| Compound | System | Theory | Remark | log10 of the uptake rate ratio, surface-oxidized TiN versus SiO2, 150 °C | log10 of the uptake rate ratio, surface-oxidized TiN versus SiO2, 250 °C |
|---|---|---|---|---|---|
| TiN(111) with a monolayer of O occupying the next N sites and an H:O ratio of 1:3 in that layer, versus amorphous SiO2 with 4.1 OH per nm² | initial uptake of tricarbonyl(trimethylenemethane)ruthenium after the inhibitor butylphosphonic acid (100 Pa; a layer with a one-molecule gap in each cell wherever it stays), precursor at 10 Pa | transition-state theory on r2SCAN+rVV10 (no better than guessing on published processes) | this method missed its lab check on sticking probabilities; first steps on ideal surfaces, not a film's selectivity; one patch of a glass that a learned potential made; the reference surface relaxed to a lower form; the slab has a lower form; this approach missed its lab check on selectivity; uptake on SiO2 may be too high; uptake on oxidised TiN is rough | 3.4 | 2.9 |